[DFT (LDA)] TiPdGe (space group P63mc), (11-20) surface, 8.4 Å film (remark: doubtful: it includes the strain energy of another functional's geometry): surface energy γ = 2.07 J m-2
[DFT-PBEsol] Cu2 Mg3 Rh1 (space group P4/mmm), (110) facet, 6.6 Å slab: surface energy γ = 1.31 J m-2
[DFT-PBEsol] As1 Rh1 Ti1 (space group F4̄3m), (110) facet, 8.2 Å slab: surface energy γ = 1.93 J m-2
[HISS] TiNb2Ru3 (space group P4/mmm), (110) surface, 8.6 Å film (remark: doubtful: it includes the strain energy of another functional's geometry): surface energy γ = 2.61 J m-2